## quartz (SiO₂) (space group P3₂21, trigonal), Hf replacing Si complexed with S replacing O, charge +1, spin 1/2, about C1 symmetry, nucleus: O with 2 Si at 1.60 to 1.62 Å, 3.05 Å from the atom with the most spin, the lower in isotropic coupling's size of 2 such
hybrid DFT (HSE06) results
smallest-magnitude principal value of the ¹⁷O hyperfine tensor: 1.85 MHz
¹⁷O principal hyperfine coupling constant (middle by magnitude): 1.91 MHz
¹⁷O principal hyperfine coupling constant (largest in magnitude): -10.4 MHz
core-polarization contribution to the ¹⁷O isotropic hyperfine coupling constant: 3.19 MHz

## beta-Ga₂O₃ (space group C2/m, monoclinic), Hf replacing Ga complexed with Li replacing Ga, charge 0, spin 1/2, on the Ga site with 6 O at a mean 2.00 Å and the Ga site with 6 O at a mean 2.00 Å, about C1 symmetry, nucleus: O with 3 Ga at 1.84 to 1.96 Å, 2.99 Å from the atom with the most spin
hybrid DFT (HSE06) results
smallest-magnitude principal value of the ¹⁷O hyperfine tensor: -0.94 MHz
¹⁷O principal hyperfine coupling constant (middle by magnitude): -1.07 MHz
¹⁷O principal hyperfine coupling constant (largest in magnitude): -15.4 MHz
core-polarization contribution to the ¹⁷O isotropic hyperfine coupling constant: 3.79 MHz